Within DFT-r2SCAN, Rh<sub>3</sub>Ru<sub>5</sub> (Amm2) is found to have a room-temperature resistivity of 10.7 micro-ohm cm. Within HISS, InNaSe<sub>2</sub> (P-3m1) (ε<sub>biax</sub> = -3% in the (0001) plane, all other strains zero) is found to have a theoretical bandgap of 2.34 eV. Within DFT-r2SCAN, Hg2Ga2O5 (R3m) is found to have a heat of formation of -1.12 eV per atom. ordered Cd<sub>0.8</sub>Zn<sub>0.2</sub>S (I-4m2) was studied in DFT-HSE06, where its theoretical bandgap equals 2.23 eV.